Task: estimate the DFT-HSE06 result for interstitial Fe in 4H-SiC (space group P63mc) (4H polytype, charge +1, spin 3/2, about C3v symmetry, nucleus: Si with 4 C at 1.86 to 1.94 Å and 1 Fe at 2.48 Å, 2.48 Å from the atom with the most spin, mean of 3 alike) (remark: the isotropic part lacks core polarization).
Answer: isotropic ²⁹Si hyperfine coupling a -4.72 MHz and axial ²⁹Si hyperfine coupling b (A∥ = a + 2b) 0.71 MHz

Q: What does r²SCAN+rVV10 give for the band of the O-H stretch of OH bonded to Hf (one mode per cell) at the reacting site before the step O-H* + SiMe3Cl → O-SiMe3* + HCl on hydroxylated monoclinic HfO2(-111), with 2.3 terminal OH and 2.3 bridging OH per nm² (1.3 nm² cell) (remark: such values missed their lab check in r2SCAN+rVV10)?
A: The harmonic wavenumber is 3809 cm-1, the anharmonic wavenumber (Morse estimate) is 3623 cm-1 and the harmonic wavenumber with D in place of H is 2772 cm-1.

Task: estimate the r²SCAN ΔSCF result for O-site S in baddeleyite (zirconia) (charge 0, on the O site with 3 Zr at 2.05 to 2.16 Å, atom: Zr with 6 O at 2.05 to 2.35 Å and 1 S at 2.40 Å, 2.4 Å from the defect) (remark: such values missed their lab check, which had only other elements).
Answer: core-level Zr 3d binding-energy shift (relative to the perfect crystal) -0.35 eV, initial-state part of the Zr 3d shift (relative to the perfect crystal) -0.17 eV and final-state (screening) part of the Zr 3d shift (relative to the perfect crystal) -0.18 eV

Q: What does r²SCAN on r²SCAN+rVV10 geometries give for an S atom (bonded to 3 O and C) of intact adsorbed MeSO3H on dried a-SiO₂ with strained, exposed Si atoms and 1.4 free OH groups per nm² (adsorbate coverage of 0.69 per nm²) (remark: one small patch, and a learned potential made the glass; the surface is metastable, as it has a lower form; at best metastable, as a reacted form is lower)?
A: The Bader charge of S (ground state) is 3.11 e, the Bader charge of S (with the core hole, counting its charge) is 2.27 e and the adsorbate's gain of Bader electrons with the core hole (which overstates the charge transfer) is 0.13.

Q: What does r²SCAN ΔSCF on r²SCAN+rVV10 geometries give for a C atom (bonded to 2 C, and to 2 Ru of the surface; one of 2 alike) of intact adsorbed 3-hexyne on Ru(0001)-(2×2) with 0.25 ML of O in hcp sites (adsorbate coverage of 0.99 per nm²) (remark: its lab check passed, but had no case like this)?
A: The core-level C 1s binding energy (from the Fermi level, calibrated to one measured line) is 283.54 eV.

Q: What does PBE0-D3(BJ)/SMD//B3LYP-D4 give for the aqueous cleavage of the In-O bond of In(OH)2(H2O)-OZn(OH)(H2O)2 (a cluster model of an oxide of In, Ga, Zn or Sn, such as IGZO or ITO) by HF with H3O⁺ (reactants plus 3 explicit H2O, preformed etchant complex conc. 1 M, incoming group attaches to the metal first) (remark: this method missed its lab check; in ωB97M-V/SMD it lies below a neighboring minimum, so is no barrier from that side; includes the metal's uptake of water; the metal may hold too few waters; forms with a further bridge, which can be much lower, were left out)?
A: The Gibbs energy of the third transition state relative to the separated reactants (In-O breaks, 25 °C) is -61.0 kJ/mol.

Task: estimate the DFT (LDA) result for polar orthorhombic Hf₀.₅Zr₀.₅O₂ (space group Pca2_1) with 12.5% of the cations replaced by Sc and 12.5% by Ta (fully relaxed, one Hf₁₂Zr₁₂Sc₄Ta₄O₆₄ special quasirandom structure (SQS), single-domain, x_1 along the long axis and x_3 along P, with P referenced to fluorite) (remark: not checked against measurements).
Answer: elastic constant C44 90 GPa, elastic constant C55 95 GPa and elastic constant C66 135 GPa

Q: What does r²SCAN+rVV10 give for one HF molecule in methylated silica glass (SiCOH) with equal numbers of methyl groups and Si atoms (simulation cell Si₂₂C₂₂O₃₃H₆₆) (TS structure, migration bottleneck in one model cell, d(center–nearest atom) = 1.59 Å in the pristine glass, shortest contact r(H···H) = 1.98 Å) (remark: the glass is a bond-switching model)?
A: The Bader charge of the molecule is -0.03 e, the bond length in the molecule is 0.936 Å, the largest displacement of an atom of the glass is 1.23 Å and the strain energy of the glass is 0.23 eV.

Q: What does r²SCAN-D4//ωB97X-D3(BJ) give for the gas-phase dissociative electron attachment e⁻ + SnCl3(dmae) → SnCl3 + dmae⁻ (dmae: 2-dimethylaminoethoxo) (remark: not checked against measurements)?
A: The thermochemical threshold energy at 0 K is 1.79 eV.

Q: What does LDA on r²SCAN geometries give for the anti-phase boundary on the (110) plane in cubic ruthenium aluminide (space group Pm3̄m) (offset by 1/2[11̄1], then slid in plane from the ideal geometry, ε⊥ = 3% (tensile), with the work term at fixed normal stress) (remark: the same calculation in r2SCAN missed its lab check)?
A: The fault energy is 425 mJ/m².

Task: estimate the r²SCAN+rVV10 result for isopropoxodimethylaluminium adsorbed on TiN(111), with a full layer of O in the places of the next N, and H on one O in three (0.93 nm² cell) (remark: not checked against measurements).
Answer: molecular adsorption energy (negative if bound) -0.71 eV

Task: estimate the RPBE//rev-vdW-DF2 result for the surface reaction Al(N(CH₃)₂)Cl(ads) → Al(N(CH₃)₂)(ads) + Cl(ads) on RhAl(110) with Al/Rh termination (remark: this method puts whole depositions too far uphill).
Answer: reaction energy (each species adsorbed separately) 0.29 eV

Task: estimate the RPBE//r²SCAN+rVV10 result for the reaction Si (adatom) + Sb (top layer) → Si (top layer) + Sb (adatom) (an adatom's exchange into the top layer) on clean antimony-terminated silicon (001) surface, 2×1 (A = 2.36 nm² per surface cell) (remark: not checked against measurements).
Answer: activation barrier 0.55 eV and reverse barrier 0.95 eV

Task: estimate the r²SCAN+rVV10 result for the reaction Si-Si + HCl → Si-Cl + H-Si of one molecule with one Si-Si bond in non-crystalline SiC hydrogenated to 42 at.% H (cell formula Si₄₀C₄₄H₆₀) (at one 2.39 Å bond picked as typical, with the attacked Si bonded to 1 H, 2 C and 1 Si, and the leaving Si to 2 C and 2 Si at angles of 95°, 115° and 130° to the bond, before the molecule comes) (remark: the glass is a bond-switching model).
Answer: Bader charge of the attacked Si 2.00 e and Bader charge of the leaving Si 1.65 e

Task: estimate the DFT-r2SCAN result for the CsCl-type RuAl(110) / CsCl-type RhAl(110) junction (layers bottom-up, max. strain 0.1%, close-packed directions parallel) (remark: an idealized interface).
Answer: interlayer spacing (between the lower RuAl and the upper RhAl) 2.11 Å, shortest Al-Al distance (between the lower RuAl and the upper RhAl) 2.97 Å, shortest Al-Rh distance (between the lower RuAl and the upper RhAl) 2.65 Å, shortest Ru-Al distance (between the lower RuAl and the upper RhAl) 2.52 Å and shortest Ru-Rh distance (between the lower RuAl and the upper RhAl) 2.99 Å

Q: What does LAK on r²SCAN geometries give for a Zn atom (bonded to 5 O; 2.63 Å from the defect) at interstitial H (charge -1; as H on metal; nearest metals Zn at 1.6 Å, Zn at 1.8 Å, In at 2.2 Å, Zn at 2.6 Å and Zn at 3.4 Å) in a-In-Zn-O (cation ratio In:Zn = 1:3) (remark: such values missed their lab check; a learned potential made the glass; usually not the lowest form at this charge; includes a lasting rearrangement of the glass)?
A: The quadrupole coupling C_Q of ⁶⁷Zn is 19.4 MHz.